DFT results

Within r²SCAN on r²SCAN+rVV10 geometries, a C atom (in C4H13AlN; bonded to 2 H, N and C) of the adsorbed product of the step O-H* + AlH3(NEtMe2) → O-AlH2(NEtMe2)* + H2 on hydroxylated alpha-phase Al₂O₃ (0001) with 15.3 × 10¹⁴ bridging OH groups per cm² (adsorption density 0.73 nm⁻²) (remark: the product may have lower forms) is found to have a Bader atomic charge q(C) in the electronic ground state of 0.28 e, a final-state partial charge on C from Bader analysis, including the charge of the core hole of -0.78 e and a Bader electrons gained by the adsorbate upon core-hole creation (overestimates the charge transfer) of 0.09. A C atom (bonded to 3 H and F) of intact adsorbed CH3F on Ru(0001), with a quarter layer of O in hcp hollows (2×2) (coverage 0.99 per nm²) was studied in r²SCAN on r²SCAN+rVV10 geometries, where its Bader atomic charge q(C) in the electronic ground state equals 0.44 e, its final-state partial charge on C from Bader analysis, including the charge of the core hole equals -0.62 e and its Bader electrons gained by the adsorbate upon core-hole creation (overestimates the charge transfer) equals 0.48. The Hᵢ–O_C complex in 4H-SiC (4H polytype, -1 charge state, C site with 4 Si neighbors at 1.89 Å) was studied in r2SCAN, where its q_Bader(C) averaged over 2 atoms 3.5 Å from the defect center equals -2.74 e and its q_Bader(C) for one atom 3.6 Å from the defect center equals -2.76 e. A C atom (in C9H24N3Zr; bonded to 2 H, N and C; one of 3 alike) of the adsorbed product of the step N-H* + Zr(NEtMe)4 → N-Zr(NEtMe)3* + HNEtMe on β-Si₃N₄ (0001) with surface densities of 6.0 nm⁻² for NH₂ and 6.0 nm⁻² for NH (adsorption density 0.67 nm⁻²) was studied in r²SCAN on r²SCAN+rVV10 geometries (remark: the product may have lower forms), where its Bader atomic charge q(C) in the electronic ground state equals 0.39 e, its final-state partial charge on C from Bader analysis, including the charge of the core hole equals -0.74 e, its Bader electrons gained by the adsorbate upon core-hole creation (overestimates the charge transfer) equals 0.12 and its full span of initial-state C 1s XPS shifts within the set of like atoms (highest − lowest) equals 0.21 eV. A C atom (bonded to 3 H and C) of intact adsorbed BuSH on pristine anatase TiO₂(101) (adsorption density 0.86 nm⁻²) was studied in r²SCAN on r²SCAN+rVV10 geometries, where its Bader atomic charge q(C) in the electronic ground state equals 0.15 e, its final-state partial charge on C from Bader analysis, including the charge of the core hole equals -1.08 e and its Bader electrons gained by the adsorbate upon core-hole creation (overestimates the charge transfer) equals 0.08. A C atom (bonded to 3 H and C; one of 4 alike) of intact adsorbed SiH3(NiPr2) on clean W(110) (adsorption density 0.88 nm⁻²) was studied in r²SCAN on r²SCAN+rVV10 geometries (remark: partly dissociated, with a bond stretched by over 18%; at best metastable, as a reacted form is lower), where its Bader atomic charge q(C) in the electronic ground state equals 0.06 e and its full span of initial-state C 1s XPS shifts within the set of like atoms (highest − lowest) equals 0.13 eV. Within r²SCAN on r²SCAN+rVV10 geometries, a C atom (bonded to O and Ni, and to Cu of the surface; one of 3 alike) of intact adsorbed Ni(CO)4 on clean Cu(111) (adsorption density 1.14 nm⁻²) is found to have a Bader atomic charge q(C) in the electronic ground state of 0.84 e, a final-state partial charge on C from Bader analysis, including the charge of the core hole of 0.14 e and a Bader electrons gained by the adsorbate upon core-hole creation (overestimates the charge transfer) of 1.09. A C atom (in C2H5O2; bonded to 3 H and C) of reacted acetic acid (turned into C2H5O2 (with H from the slab, on Si)) on α-cristobalite SiO₂(101) (Si-H density 4.9 nm⁻²) (adsorption density 0.61 nm⁻²) was studied in r²SCAN on r²SCAN+rVV10 geometries (remark: other products may be lower), where its Bader atomic charge q(C) in the electronic ground state equals -0.04 e, its final-state partial charge on C from Bader analysis, including the charge of the core hole equals -1.10 e and its Bader electrons gained by the adsorbate upon core-hole creation (overestimates the charge transfer) equals 0.08. A C atom (in C5H7O2; bonded to 3 H and C; one of 2 alike) of reacted acetylacetone (enol) (split into C5H7O2 (on Hf) and H (on O)) on bare amorphous HfO₂ substrate (adsorption density 0.84 nm⁻²) was studied in r²SCAN on r²SCAN+rVV10 geometries (remark: one small patch, and a learned potential made the glass; other products may be lower), where its Bader atomic charge q(C) in the electronic ground state equals 0.02 e, its final-state partial charge on C from Bader analysis, including the charge of the core hole equals -1.10 e, its Bader electrons gained by the adsorbate upon core-hole creation (overestimates the charge transfer) equals 0.12 and its full span of initial-state C 1s XPS shifts within the set of like atoms (highest − lowest) equals 0.20 eV. A C atom (in C2H5Al; bonded to 3 H and Al) of reacted AlMe2Cl (split into C2H5Al (on Ta), H (on Ta) and Cl (on Ta)) on clean Ta(110) (adsorption density 0.81 nm⁻²) was studied in r²SCAN on r²SCAN+rVV10 geometries (remark: other products may be lower), where its Bader atomic charge q(C) in the electronic ground state equals -0.78 e. Within r²SCAN on r²SCAN+rVV10 geometries, a C atom (in CH3; bonded to 3 H, and to O of the surface) of reacted AlMe2Cl (split into CH3AlCl (on Cu and O) and CH3O (with O from the slab, with no bond to the surface)) on clean (111) surface of Cu₂O (adsorption density 0.81 nm⁻²) (remark: another termination may be more stable; the surface is metastable, as it has a lower form; other products may be lower) is found to have a Bader atomic charge q(C) in the electronic ground state of 0.45 e. A C atom (bonded to 2 C and S, and to Co of the surface) of intact adsorbed PhSH on clean Co(0001) (adsorption density 1.19 nm⁻²) was studied in r²SCAN on r²SCAN+rVV10 geometries (remark: at best metastable, as a reacted form is lower), where its Bader atomic charge q(C) in the electronic ground state equals -0.20 e, its final-state partial charge on C from Bader analysis, including the charge of the core hole equals -1.27 e and its Bader electrons gained by the adsorbate upon core-hole creation (overestimates the charge transfer) equals 0.96. Within r²SCAN on r²SCAN+rVV10 geometries, a C atom (bonded to 3 H and N; one of 2 alike) of intact adsorbed HNMe2 on bare GaN(10-10) (coverage 1.01 per nm²) is found to have a Bader atomic charge q(C) in the electronic ground state of 0.32 e, a final-state partial charge on C from Bader analysis, including the charge of the core hole of -0.79 e and a Bader electrons gained by the adsorbate upon core-hole creation (overestimates the charge transfer) of 0.17. Within r²SCAN on r²SCAN+rVV10 geometries, a C atom (bonded to 2 H, N and C; C-N 1.46 Å, C-C 1.53 Å; one of 2 alike) of intact adsorbed Hf(NEtMe)4 on clean Si(100)-p(2×2) with buckled dimers (adsorption density 0.42 nm⁻²) is found to have a Bader atomic charge q(C) in the electronic ground state of 0.37 e, a final-state partial charge on C from Bader analysis, including the charge of the core hole of -0.76 e, a Bader electrons gained by the adsorbate upon core-hole creation (overestimates the charge transfer) of 0.22 and a full span of initial-state C 1s XPS shifts within the set of like atoms (highest − lowest) of 0.19 eV. A C atom (bonded to 3 H and In; C-In 2.11 Å) of intact adsorbed InMe3 on F/AlN(0001) at θ = 0.75 F per surface Al (adsorption density 1.00 nm⁻²) was studied in r²SCAN on r²SCAN+rVV10 geometries (remark: the slab has an unscreened polarization field; partly dissociated, with a bond stretched by over 18%; at best metastable, as a reacted form is lower; a bond of the surface opens), where its Bader atomic charge q(C) in the electronic ground state equals -0.38 e, its final-state partial charge on C from Bader analysis, including the charge of the core hole equals -1.21 e and its Bader electrons gained by the adsorbate upon core-hole creation (overestimates the charge transfer) equals 0.13. Within r²SCAN on r²SCAN+rVV10 geometries, a C atom (in C4H9S; bonded to 2 H, C and S) of reacted BuSH (split into C4H9S (on Zr) and H (on O)) on pristine (-111) facet of m-ZrO₂ (adsorption density 0.75 nm⁻²) (remark: other products may be lower) is found to have a Bader atomic charge q(C) in the electronic ground state of -0.04 e, a final-state partial charge on C from Bader analysis, including the charge of the core hole of -1.07 e and a Bader electrons gained by the adsorbate upon core-hole creation (overestimates the charge transfer) of 0.22. Within r²SCAN on r²SCAN+rVV10 geometries, a C atom (in C5H5; bonded to H and 2 C, and to Al of the surface) of the adsorbed product of the step CoCp2 → Co(C5H5)* + C5H5* on clean Al(111) (adsorption density 0.91 nm⁻²) (remark: the product may have lower forms) is found to have a Bader atomic charge q(C) in the electronic ground state of -0.40 e, a final-state partial charge on C from Bader analysis, including the charge of the core hole of -1.36 e and a Bader electrons gained by the adsorbate upon core-hole creation (overestimates the charge transfer) of 0.55. A C atom (bonded to H, N and C; one of 2 alike) of intact adsorbed pyridine on hydroxylated wurtzite ZnO(0001), with 5.6 bridging OH per nm² (coverage 0.92 per nm²) was studied in r²SCAN on r²SCAN+rVV10 geometries (remark: the slab has an unscreened polarization field; a bond of the surface opens; less sure, as electrons probably drifted into a level that the hole pulls down), where its final-state partial charge on C from Bader analysis, including the charge of the core hole equals -0.76 e and its Bader electrons gained by the adsorbate upon core-hole creation (overestimates the charge transfer) equals 0.39. Within r²SCAN on r²SCAN+rVV10 geometries, a C atom (bonded to 3 H and Si; one of 3 alike) of intact adsorbed SiMe3F on (2×2) phase of fcc-site O on Ir(111) at 1/4 ML coverage (adsorption density 0.98 nm⁻²) is found to have a Bader atomic charge q(C) in the electronic ground state of -0.77 e and a full span of initial-state C 1s XPS shifts within the set of like atoms (highest − lowest) of 0.08 eV. A C atom (bonded to O and 2 C) of intact adsorbed hexafluoroacetylacetone (enol) on clean (110) surface of GaAs (adsorption density 0.74 nm⁻²) was studied in r²SCAN on r²SCAN+rVV10 geometries, where its Bader atomic charge q(C) in the electronic ground state equals 0.60 e. The C_N–B_N complex in h-BN (at the measured lattice, charge -1, atom: C with 3 B at 1.49 to 1.51 Å, part of the defect) was studied in r2SCAN, where its ground-state q_Bader(C) equals -2.28 e. Within r²SCAN on r²SCAN+rVV10 geometries, a C atom (in C7H11NZr; bonded to 3 H and N; one of 2 alike) of the adsorbed product of the step O-H* + O-Zr(C5H5)(NMe2)2* → (O)2Zr(C5H5)(NMe2)* + HNMe2 (earlier: ZrCp(NMe2)3 binds at O-H and loses NMe2 as HNMe2) on hydroxylated (0001) surface of hexagonal La₂O₃ with 10.0 OH groups per nm² (adsorption density 0.83 nm⁻²) (remark: one of several forms of this termination; the surface is metastable, as it has a lower form; the product may have lower forms; a little less sure, as it converged slowly) is found to have a final-state partial charge on C from Bader analysis, including the charge of the core hole of -0.76 e and a Bader electrons gained by the adsorbate upon core-hole creation (overestimates the charge transfer) of 0.14. The Cl_S–C_S complex in 2H-MoS₂ (P6₃/mmc, no. 194) (2H polytype, at the measured lattice, charge +1, atom: C with 3 Mo at 2.01 Å, part of the defect) was studied in r2SCAN, where its ground-state q_Bader(C) equals -0.90 e.